Calculated properties

Task: estimate the r2SCAN+rVV10 result for Nb3TeI2Br2Cl3 (space group Cm).
Answer: heat of formation -1.12 eV atom⁻¹